According to r²SCAN, CuZn5Ga4 (R-3m, No. 166) has a crystal density of 7.292 g/cm3, a mean nearest-neighbour distance of 2.690 Å, a lattice parameter a of 2.749 Å, a c-axis length of 69.88 Å and an average distance from the Cu site to its 12 nearest neighbors of 2.651 Å.
At the rVV10 level, TiVS2Se2 (P-6m2) shows a crystal density of 4.378 g/cm3, a mean nearest-neighbour distance of 2.496 Å, a lattice parameter a of 3.370 Å, a c-axis length of 12.37 Å and an average distance from the Ti site to its 6 nearest neighbors of 2.561 Å.
At the r²SCAN level, Hf3Zr3PtNi (R3, No. 146) shows a crystal density of 11.32 g/cm3, a mean nearest-neighbour distance of 2.748 Å, a lattice parameter a of 7.614 Å, a c-axis length of 9.315 Å and an average distance from the Ni site to its 12 nearest neighbors of 3.004 Å.
At the r²SCAN level, MgTaCu4 (F-43m, No. 216) (+1.5% biaxial strain in the (001) plane) shows a crystal density of 9.233 g/cm3, a mean nearest-neighbour distance of 2.563 Å, a distance from tantalum to the closest atom in its first coordination shell of 2.828 Å, a maximum first-shell Ta–neighbour separation r_max of 2.994 Å and a strain component in the direction normal to (001) of -1.500 %.
According to r²SCAN, V3W3Sb2 (R32, No. 155) has a crystal density of 12.54 g/cm3, a mean nearest-neighbour distance of 2.564 Å, a lattice parameter a of 7.093 Å, a c-axis length of 8.643 Å and an average distance from the W site to its 14 nearest neighbors of 2.910 Å.
At the r²SCAN+rVV10 level, Nb2SnS6 (C2/m, No. 12) shows a crystal density of 4.301 g/cm3, a mean nearest-neighbour distance of 2.496 Å, a lattice parameter a of 15.82 Å, a cell parameter along the b axis of 3.474 Å, a c-axis length of 7.220 Å and a β (conventional cell) of 104.8 °.
According to PBEsol, Zr2MoCoIr2Si3 (Amm2, No. 38) has a crystal density of 10.12 g/cm3, a mean nearest-neighbour distance of 2.469 Å, a lattice parameter a of 3.876 Å, a cell parameter along the b axis of 10.65 Å, a c-axis length of 6.408 Å and an average distance from the Zr site to its 15 nearest neighbors of 2.965 Å.
According to r²SCAN, Zr4HfWN6 (C2/m, No. 12) has a crystal density of 8.374 g/cm3, a mean nearest-neighbour distance of 2.114 Å, a lattice parameter a of 12.74 Å, a cell parameter along the b axis of 3.251 Å, a c-axis length of 8.161 Å and a β (conventional cell) of 107.9 °.
According to PBEsol, Ni3Co3Ga2 (Pmmm) has a crystal density of 9.257 g/cm3, a mean nearest-neighbour distance of 2.462 Å, a lattice parameter a of 3.460 Å, a cell parameter along the b axis of 3.611 Å, a c-axis length of 7.070 Å and an average distance from the Co site to its 12 nearest neighbors of 2.498 Å.
At the HSE06+D3 level, LaSiTe3 (P-31m) shows a crystal density of 4.900 g/cm3, a mean nearest-neighbour distance of 2.623 Å, a lattice parameter a of 7.571 Å, a c-axis length of 7.506 Å and an average distance from the La site to its 6 nearest neighbors of 3.251 Å.
According to PBEsol, LiSc2OsO6 (P21/c, No. 14) has a crystal density of 6.110 g/cm3, a mean nearest-neighbour distance of 1.983 Å, a lattice parameter a of 5.016 Å, a cell parameter along the b axis of 5.318 Å, a c-axis length of 9.086 Å and a β (conventional cell) of 120.8 °.
According to PBEsol, Fe4NiGa5 (P4/mmm, No. 123) has a crystal density of 8.848 g/cm3, a mean nearest-neighbour distance of 2.478 Å, a lattice parameter a of 2.884 Å, a c-axis length of 14.23 Å and an average distance from the Ni site to its 8 nearest neighbors of 2.502 Å.